Calculated properties

detailed balance with unit sticking on RPBE//rev-vdW-DF2 gives Ru(CO)4/Ru(0001) (remark: the same calculation in rev-vdW-DF2 missed its lab check on binding energies; some starts fell apart, so it may be short-lived) a desorption rate constant at 200 °C, log10(k/s⁻¹) of -2.9, a desorption rate constant at 300 °C, log10(k/s⁻¹) of 1.0 and a desorption rate constant at 400 °C, log10(k/s⁻¹) of 3.7. DFT-r2SCAN predicts that an H atom (no metal; nearest O at 2.27 and 2.44 Å; H at 0.748 Å) at an O vacancy holding two H (charge +1; as H2; the missing O was bonded to 1 In, 2 Ga and 1 Zn; nearest metals Ga at 2.1 Å, Ga at 2.3 Å, In at 2.4 Å, Zn at 2.8 Å and Ga at 3.4 Å) in amorphous oxide with a metal composition of In:Ga:Zn = 2:3:1 (remark: a learned potential made the glass; this form is never the stable one in HSE06) has an integrated s spin density within the atom's PAW sphere of 0.005 electrons. HSE06 ΔSCF on r2SCAN geometries gives S substituting for O (SO) in baddeleyite (zirconium(IV) oxide) (charge +2, on the O site with 3 Zr at 2.05 to 2.16 Å, atom: S with 1 O at 1.70 Å and 4 Zr at 2.52 to 3.33 Å, part of the defect) (remark: such values missed their lab check, which had only other elements) a S 2p XPS chemical shift vs. S on the O site (q = 0) of 3.19 eV. PBEsol ΔSCF on r2SCAN+rVV10 geometries predicts that a C atom (in C3H10N, which has no bond to the surface; bonded to 3 H and N) of reacted HNEtMe (turned into C3H10N (with H from the slab, with no bond to the surface)) on SiO2(0001) (α-quartz, 9.7 geminal silanols/nm²) (adsorbed at a surface density of 0.70 × 10¹⁴ per cm²) (remark: its lab check passed, but had no case like this; other products may be lower) has an E_B(C 1s) (adsorbate-free surface E_vac = 0, calibrated to one experimental line) of 292.28 eV. r2SCAN+rVV10 predicts that the reaction Cl* + H* → HCl(g) (recombinative desorption) at neighbouring atoms of two dimers in one row (Ge-Cl and Ge-H) on otherwise H-covered Si(001)-2×1, with its top two layers of Ge (surface cell area 2.36 nm²) (remark: the saddle may be that of another motion) has a zero-point correction to the activation barrier of -0.03 eV. ωB97M-V//ωB97X-D3(BJ) predicts that the gas-phase ion-pair formation e⁻ + Rh(EtCp) → Rh⁺ + EtCp⁻ + e⁻ (remark: not checked against measurements; an atom's spin-orbit lowering may be too small) has a thermochemical threshold E_th(0 K) of 8.67 eV. B3LYP-D4/C-PCM gives the first intermediate in the aqueous cleavage of the Si-Ge bond of SiF3-GeH3 (a cluster model of SiGe) by F⁻ (3 further explicit waters, etchant at 1 mol/L, associative path; at this point: adduct) a silicon–germanium separation along the bond to the leaving group of 2.392 angstrom. rev-vdW-DF2 predicts that CH3 adsorbed on Ni(111) (remark: this method missed its lab check) has an adsorption energy (negative values indicate binding) of -2.19 eV and a formation energy with CH4(g) and H2(g) as reference states of 0.27 eV. transition-state theory on rev-vdW-DF2//r2SCAN+rVV10 gives the reaction [C5H7O2]* + Mo(MeCp)(CO)2(NO) → [C5H7O2]Mo(MeCp)(CO)(NO)* + CO (Mo(MeCp)(CO)2(NO) = dicarbonyl(methylcyclopentadienyl)(nitrosyl)molybdenum) at a full inhibitor layer of acetylacetone (enol) (bound by Hacac → C5H7O2* + ½ H2; 3.4 per nm²) on clean TiN(100) surface (1.78 nm² supercell, gas pressure 10 Pa) (remark: not checked against measurements; from a constrained structure, not a true saddle; its electronic state is in doubt; with estimated vibrations) a common logarithm of the forward reaction rate coefficient (per second, from the adsorbed state) at 250 °C of -28.4. DD-PBE0 gives one absorbed water molecule (undissociated or split into a hydroxyl pair) in an amorphous oxide with cation ratio In:Ga:Zn = 4:2:3 (Fermi level at the conduction band minimum, against water vapour) (remark: a learned potential made the glass; not checked against measurements, and a related check on crystals missed; without dispersion) a standard deviation over sites beside voids of the formation energy (charge 0, as two hydroxyls) of 0.34 eV and a standard deviation over sites beside voids of the formation energy (charge 0, as a whole molecule) of 0.20 eV. DD-r2SCAN predicts that P substituting for O (PO) in MgO (magnesium monoxide) (spin magnetic moments of 0 and 1 μB in charge states +3 and +2, respectively) (remark: it has rearranged away from the named sites; one charge is never the lowest (negative U)) has a total mass-weighted distortion ΔQ (+3/+2) of 9.15 amu^½ Å and a maximum displacement of any atom between the q = +3 and q = +2 geometries of 1.16 angstrom. optB88-vdW//rev-vdW-DF2 predicts that decomposition of adsorbed CNH to adsorbed NH and adsorbed atomic carbon on Si-terminated Mo3Si(110) (remark: the same calculation in rev-vdW-DF2 missed its lab check) has an activation energy from the adsorbed reactant of 1.18 eV. HSE06 on r2SCAN geometries gives an O atom (bonded to 2 In and 1 Ga; 2.98 Å from the defect) at an O vacancy holding two H (charge 0; as two H on metals; the missing O was bonded to 2 In and 1 Ga; nearest metals Ga at 1.8 Å, In at 2.3 Å, Zn at 2.8 Å, In at 2.9 Å and Zn at 3.5 Å) in amorphous InGaZnO4 cooled from the melt at 270 K/ps (remark: such values missed their lab check; a learned potential made the glass; includes a lasting rearrangement of the glass) a nuclear quadrupole coupling constant C_Q of ¹⁷O of 5.64 MHz. RPBE ΔSCF on r2SCAN+rVV10 geometries gives an N atom (bonded to H and 2 C) of gaseous N,N'-diisopropyl-N'',N''-dimethylguanidine (Hguan) (isolated molecule) a N 1s binding energy (referenced to the vacuum level, calibrated to one measured line) of 404.51 eV and a N 1s CLS relative to N coordinated to 3 H in an isolated NH3 molecule of -1.01 eV. LDA on r2SCAN+rVV10 geometries gives a free-standing TiO2(100) thin film (rutile, P42/mnm, 6 cation layers) (2×2 cell, with 3 × (O replaced by 2 F) on each face per 54 Å² cell) (remark: not checked against measurements; these methods wrongly put other TiO2 phases below rutile) an energy relative to the bulk rutile (P42/mnm) phase and free HF and H2O at 0 K of -96.1 meV per cation. r2SCAN+rVV10 gives a surface Cu atom (bonded to 9 Cu, and to Cl and Hf of the adsorbate; 0.1 Å above the adsorbate-free surface's top heavy atom; one of 3 alike) beside intact adsorbed HfCl4 on pristine Cu(111) (adsorbed at a surface density of 1.14 × 10¹⁴ per cm²) a minimum Cu–Cu bond length of 2.52 angstrom, a longest Cu-Cu bond distance of 2.58 angstrom, a d(Cu–Cl_ads) of 2.43 angstrom and a d(Cu–Hf_ads) of 3.19 angstrom.